- AlCaCuGe2 (I-4m2): DFT-r2SCAN plasma frequency 3.91 eV, rms Fermi velocity 5.44 ×10⁵ m/s, resistivity times mean free path 19.8 ×10⁻¹⁶ Ω m², lowest plasma frequency 3.74 eV, highest plasma frequency 4.00 eV, resistivity times mean free path along best axis 18.9 ×10⁻¹⁶ Ω m²
- MgN2Ta (P4/mmm): DFT-r2SCAN plasma frequency 6.75 eV, rms Fermi velocity 10.2 ×10⁵ m/s, resistivity times mean free path 11.2 ×10⁻¹⁶ Ω m², lowest plasma frequency 6.52 eV, highest plasma frequency 6.86 eV, resistivity times mean free path along best axis 11.0 ×10⁻¹⁶ Ω m²
- Co3IrTe8 (C2/m): r²SCAN+rVV10 plasma frequency 3.91 eV, rms Fermi velocity 5.61 ×10⁵ m/s, resistivity times mean free path 19.4 ×10⁻¹⁶ Ω m², lowest plasma frequency 2.93 eV, highest plasma frequency 4.46 eV, resistivity times mean free path along best axis 15.1 ×10⁻¹⁶ Ω m²
- AlNi2Ti3 (Pmc2_1): DFT-r2SCAN plasma frequency 1.43 eV, rms Fermi velocity 1.41 ×10⁵ m/s, resistivity times mean free path 38.1 ×10⁻¹⁶ Ω m², lowest plasma frequency 1.09 eV, highest plasma frequency 1.87 eV, resistivity times mean free path along best axis 24.6 ×10⁻¹⁶ Ω m²
- InPtRhTi (I-4m2): DFT-r2SCAN plasma frequency 2.29 eV, rms Fermi velocity 4.14 ×10⁵ m/s, resistivity times mean free path 42.4 ×10⁻¹⁶ Ω m², lowest plasma frequency 1.78 eV, highest plasma frequency 3.06 eV, resistivity times mean free path along best axis 25.8 ×10⁻¹⁶ Ω m²
- Pd3Pt2V (Cmmm): DFT-r2SCAN plasma frequency 4.55 eV, rms Fermi velocity 3.45 ×10⁵ m/s, resistivity times mean free path 9.39 ×10⁻¹⁶ Ω m², lowest plasma frequency 3.62 eV, highest plasma frequency 5.22 eV, resistivity times mean free path along best axis 7.20 ×10⁻¹⁶ Ω m²
- CuAl2-type NiTa2: DFT-r2SCAN plasma frequency 3.94 eV, rms Fermi velocity 3.32 ×10⁵ m/s, resistivity times mean free path 11.1 ×10⁻¹⁶ Ω m², lowest plasma frequency 3.69 eV, highest plasma frequency 4.41 eV, resistivity times mean free path along best axis 9.09 ×10⁻¹⁶ Ω m²
- TaZr7 (Fm-3m): DFT-r2SCAN plasma frequency 6.24 eV, rms Fermi velocity 5.02 ×10⁵ m/s, resistivity times mean free path 6.48 ×10⁻¹⁶ Ω m²
- Pd3Si (Pnma): DFT-r2SCAN plasma frequency 2.71 eV, rms Fermi velocity 4.43 ×10⁵ m/s, resistivity times mean free path 31.9 ×10⁻¹⁶ Ω m², lowest plasma frequency 2.50 eV, highest plasma frequency 3.04 eV, resistivity times mean free path along best axis 28.3 ×10⁻¹⁶ Ω m²
- In3La6Pd (P2_1/m): DFT-r2SCAN plasma frequency 1.52 eV, rms Fermi velocity 1.74 ×10⁵ m/s, resistivity times mean free path 40.7 ×10⁻¹⁶ Ω m², lowest plasma frequency 1.41 eV, highest plasma frequency 1.63 eV, resistivity times mean free path along best axis 35.4 ×10⁻¹⁶ Ω m²
- CaSi2 (P6_3mc): DFT-r2SCAN plasma frequency 2.27 eV, rms Fermi velocity 6.04 ×10⁵ m/s, resistivity times mean free path 60.7 ×10⁻¹⁶ Ω m², lowest plasma frequency 2.19 eV, highest plasma frequency 2.31 eV, resistivity times mean free path along best axis 55.7 ×10⁻¹⁶ Ω m²
- Mg5NiPd6 (Immm): DFT-r2SCAN plasma frequency 4.91 eV, rms Fermi velocity 5.89 ×10⁵ m/s, resistivity times mean free path 13.7 ×10⁻¹⁶ Ω m², lowest plasma frequency 3.83 eV, highest plasma frequency 5.43 eV, resistivity times mean free path along best axis 11.4 ×10⁻¹⁶ Ω m²
- PSc5Se5 (C2/m): DFT-r2SCAN plasma frequency 3.36 eV, rms Fermi velocity 5.20 ×10⁵ m/s, resistivity times mean free path 23.7 ×10⁻¹⁶ Ω m², lowest plasma frequency 2.80 eV, highest plasma frequency 3.69 eV, resistivity times mean free path along best axis 20.6 ×10⁻¹⁶ Ω m²
- Se3Sn2Te (Pmn2_1): r²SCAN+rVV10 plasma frequency 0.29 eV, rms Fermi velocity 2.18 ×10⁵ m/s, lowest plasma frequency 0.22 eV, highest plasma frequency 0.38 eV, resistivity times mean free path along best axis 841 ×10⁻¹⁶ Ω m²
- Ag5Ca3 (P-62m): DFT-r2SCAN plasma frequency 5.07 eV, rms Fermi velocity 8.08 ×10⁵ m/s, resistivity times mean free path 16.2 ×10⁻¹⁶ Ω m², lowest plasma frequency 4.86 eV, highest plasma frequency 5.17 eV, resistivity times mean free path along best axis 15.2 ×10⁻¹⁶ Ω m²
- CuInLa4 (C2/c): DFT-r2SCAN plasma frequency 2.23 eV, rms Fermi velocity 2.34 ×10⁵ m/s, resistivity times mean free path 25.0 ×10⁻¹⁶ Ω m², lowest plasma frequency 1.69 eV, highest plasma frequency 2.51 eV, resistivity times mean free path along best axis 20.4 ×10⁻¹⁶ Ω m²
- AgMg5Rh (P4/mmm): DFT-r2SCAN plasma frequency 6.05 eV, rms Fermi velocity 8.91 ×10⁵ m/s, resistivity times mean free path 12.7 ×10⁻¹⁶ Ω m², lowest plasma frequency 5.55 eV, highest plasma frequency 6.28 eV, resistivity times mean free path along best axis 11.8 ×10⁻¹⁶ Ω m²
- CrMn2Pt (P4/mmm): DFT-r2SCAN plasma frequency 4.46 eV, rms Fermi velocity 5.70 ×10⁵ m/s, resistivity times mean free path 15.0 ×10⁻¹⁶ Ω m², lowest plasma frequency 3.81 eV, highest plasma frequency 5.54 eV, resistivity times mean free path along best axis 10.1 ×10⁻¹⁶ Ω m²
- Ti4Zn5Ga (C2/m): DFT-r2SCAN plasma frequency 2.84 eV, rms Fermi velocity 3.44 ×10⁵ m/s, resistivity times mean free path 22.0 ×10⁻¹⁶ Ω m², lowest plasma frequency 2.05 eV, highest plasma frequency 3.85 eV, resistivity times mean free path along best axis 12.2 ×10⁻¹⁶ Ω m²
- AlNY3 (Pm-3m): DFT-r2SCAN plasma frequency 3.21 eV, rms Fermi velocity 4.64 ×10⁵ m/s, resistivity times mean free path 22.4 ×10⁻¹⁶ Ω m²
- HfIrPdGa (F-43m): DFT-r2SCAN plasma frequency 5.00 eV, rms Fermi velocity 5.60 ×10⁵ m/s, resistivity times mean free path 11.7 ×10⁻¹⁶ Ω m²
- InMg5Y6 (Cmmm): DFT-r2SCAN plasma frequency 3.01 eV, rms Fermi velocity 3.02 ×10⁵ m/s, resistivity times mean free path 17.8 ×10⁻¹⁶ Ω m², lowest plasma frequency 2.74 eV, highest plasma frequency 3.33 eV, resistivity times mean free path along best axis 14.8 ×10⁻¹⁶ Ω m²
- Zr2NiGeSi (C2/m): DFT-r2SCAN plasma frequency 2.81 eV, rms Fermi velocity 2.63 ×10⁵ m/s, resistivity times mean free path 19.6 ×10⁻¹⁶ Ω m², lowest plasma frequency 2.57 eV, highest plasma frequency 3.09 eV, resistivity times mean free path along best axis 17.4 ×10⁻¹⁶ Ω m²
- Mo2Pt6Rh (C2/m): DFT-r2SCAN plasma frequency 3.51 eV, rms Fermi velocity 3.06 ×10⁵ m/s, resistivity times mean free path 13.8 ×10⁻¹⁶ Ω m², lowest plasma frequency 2.94 eV, highest plasma frequency 4.30 eV, resistivity times mean free path along best axis 9.98 ×10⁻¹⁶ Ω m²